Simulation summary

* L10 NiPt [P4/mmm]: PBE average volume per atom 13.4 Å^3/atom
* CsScBr2Cl [P4/mmm]: PBEsol E_f -1.85 eV per atom
* γ-titanium aluminide(1 1 0) surface, 8.0 Å thick film: LDA E_surf 1.94 J/m2
* tetragonal ordered Hf₀.₅Ti₀.₅C(1 1 0) surface [P4/mmm, No. 123], 4.5 Å thick film: PBEsol E_surf 1.95 J/m2
* monoclinic ordered CoSi₀.₂₅Ge₀.₇₅(0 1 0) surface [Cm, No. 8], 3.6 Å thick film: r2SCAN (remark: doubtful: it includes the strain energy of another functional's geometry) E_surf 1.74 J/m2
* monoclinic TiCoPd₃Si₁₀ (titanium cobalt palladium silicide) [Cm, No. 8], neutral vacancy on the silicon sublattice (site 5 of 10), 45-atom supercell, referenced to the pure elements: PBE defect formation enthalpy ΔHf 2.00 eV
* trigonal ordered Mg₀.₂₅Cd₀.₂₅Zn₀.₅O(112̄0) surface [P3m1, No. 156], 6.5 Å thick film: SevenNet-l3i5 (machine-learned potential) E_surf 0.82 J/m2
* cubic chromium (Cr) [Im3̄m, No. 229]: RPBE (remark: doubtful) average DOS within approximately ±0.2 eV of the Fermi level 0.700 states/eV per atom, Fermi velocity averaged over the Fermi surface 5.146 10⁵ m/s
* rhombohedral intermetallic MgSnBi₂(112̄0) surface [R3m, No. 160], 7.3 Å thick film: PBE vacuum work function 4.47 eV
* rhombohedral BiSbSeTe₂ [R3m, No. 160], 2D sheet, 2 monolayers: HSE06@PBE (remark: doubtful) IP 5.06 eV
* CdZn3O4 [P3m1], (11-20) surface, 8.4 Å film: LDA (remark: doubtful: it includes the strain energy of another functional's geometry) E_surf 0.97 J/m2
* zinc blende silver chloride: r²SCAN+D3(BJ) calculated Eg 1.62 eV; vs measured: AgCl (rock-salt, Fm-3m): band gap 3.2 eV (300 K, indirect)
* orthorhombic TiVO₄ (titanium vanadium oxide) [Cmmm, No. 65], (1 0 0) surface plane, 6.4 Å thick film: SevenNet-l3i5 (machine-learned potential) E_surf 0.33 J/m2
* orthorhombic intermetallic RuPtAuCu(1 1 0) surface [Pmm2, No. 25], 4.5 Å thick film: PBE vacuum work function 5.18 eV
* monoclinic IrCoSi₂ (iridium cobalt silicide) [P2₁, No. 4], (1 0 0) surface plane, 9.2 Å thick film: LDA (VWN) (remark: doubtful: it includes the strain energy of another functional's geometry) E_surf 2.62 J/m2
* Al₂BN₃, 2D sheet: HSE06@PBE calculated width of the largest electronic gap close to EF 4.377 eV, calculated gap between the highest occupied and lowest unoccupied levels 4.377 eV
* rhombohedral CuZnSTe(112̄0) surface [R3m, No. 160], 3.8 Å thick film: PBEsol (remark: doubtful: the cell's symmetry or starting geometry may have kept it from a lower structure) calculated Eg 0.00 eV
* zinc-blende GaSb [F-43m], (110) surface, 8.8 Å film: PBE IP 4.53 eV; vs measured: ionisation energy 4.76 eV (single crystal, (110) face, photoelectric threshold)
* tetragonal intermetallic FeCo₂Ni(1 1 0) surface [P4/mmm, No. 123], 3.5 Å thick film: LDA vacuum work function 4.72 eV
* PtPdTe4 [P21/c]: PET-MAD-S 1.6+D3(BJ) (machine-learned potential) lowest zone-center optical phonon frequency (negative if imaginary) 38.99 cm⁻¹
* PdTa₂S₄Se₂, arsenic atom occupying a selenium lattice site (10-fold site) in a sheet, 16.7% As doping: PBE (remark: doubtful) vacuum work function 5.14 eV
* trigonal Si₃CGe₂ [P3m1, No. 156]: LDA lattice parameter along the a axis 3.614 Å, cell length c 9.044 Å, mass density 3.921 g/cm3, mean NN distance 2.136 Å, shortest interatomic distance 1.891 Å
* rhombohedral ordered ScAl₀.₅In₀.₅O₃ [R3, No. 146]: PBEsol mass density 4.917 g/cm3, mean NN distance 1.979 Å, lattice parameter along the a axis 5.236 Å, cell length c 13.98 Å, average bond length from In to its 6 closest atoms 2.194 Å, average bond length from Al to its 6 closest atoms 1.946 Å
* antifluorite sodium telluride(1 1 1) surface, 16.4 Å thick film: r2SCAN IP 4.29 eV